DFT results

formula	space group	system	theory	remark	result
LuYCl₆	-	Te dopant on a Cl site in a sheet, 1 out of 24	RPBE	-	net spin moment of the cell 1 μB; largest spin moment on one atom 0.900 μB
Al₂GaInO₆	R3	neutral Al vacancy (site 2 of 2), simulation box of 40 atoms	PBEsol	-	net spin moment of the cell 3 μB; largest spin moment on one atom 0.332 μB
Al₄P₃N	P4̄3m	Se dopant on a P site, 1 out of 12	LDA	doubtful	net spin moment of the cell 0.045 μB; largest spin moment on one atom 0.002 μB
ZnCdSeTe	Pmm2	As dopant on a Se site, 1 out of 8	HSE06	doubtful	net spin moment of the cell 1 μB
moissanite-6H (silicon carbide)	-	N dopant on a C site (site 2 of 3), 4.17% N substitution	PBE+D3(BJ)	doubtful	net spin moment of the cell 0.131 μB; largest spin moment on one atom 0.007 μB
SrLaAlO4	I4mm	Br substituting for O (site 2 of 3), 1 in 20	vdW-DF-C09	doubtful	net spin moment of the cell 0.071 μB; largest spin moment on one atom 0.009 μB
AlScN₂	Cm	Sr dopant on a Sc site (site 2 of 3), 16.7% Sr substitution	MS2	-	net spin moment of the cell 1 μB; largest spin moment on one atom 0.483 μB
PbTiO3	Cmm2	Cl substituting for O (2-fold site), under -2.4% of biaxial strain in the (110) plane, 1 in 24	PBE	doubtful	net spin moment of the cell 0.100 μB; largest spin moment on one atom 0.011 μB
In4Te2SeS	P3m1	neutral In-on-Se antisite, 32-atom cell	LDA	doubtful: the moment doesn't fit the electron count, so bands are partly filled on this k-mesh	net spin moment of the cell 0.553 μB; largest spin moment on one atom 0.140 μB
TaLi₂SbO₆	R3	neutral Sb vacancy, simulation box of 40 atoms	LDA	-	net spin moment of the cell 5 μB; largest spin moment on one atom 0.756 μB
Be₃BaO₄	P6̄2c	N dopant on an O site (5-fold site), 1 out of 32	r²SCAN	-	net spin moment of the cell 1 μB; largest spin moment on one atom 0.547 μB
Zn₃MgO₄	Pm3̄m	neutral Zn vacancy, simulation box of 32 atoms	PBEsol	doubtful	net spin moment of the cell 0.332 μB; largest spin moment on one atom 0.029 μB
InGaAl2N4	Pm	neutral In vacancy, 32-atom cell	PBE	-	net spin moment of the cell 3 μB; largest spin moment on one atom 0.234 μB
wurtzite gallium nitride	P6₃mc	neutral Ga self-interstitial, simulation box of 36 atoms	PBEsol	-	net spin moment of the cell 0.926 μB; largest spin moment on one atom 0.049 μB
ZnSiN₂ (zinc silicon nitride)	R3m	neutral Si vacancy, simulation box of 28 atoms	r2SCAN+D3(BJ)	doubtful: the moment doesn't fit the electron count, so bands are partly filled on this k-mesh	net spin moment of the cell 1.138 μB; largest spin moment on one atom 0.784 μB
ZnCdO₂	R3m	neutral Cd vacancy, simulation box of 28 atoms	PBE+D3	-	net spin moment of the cell 1.929 μB; largest spin moment on one atom 0.255 μB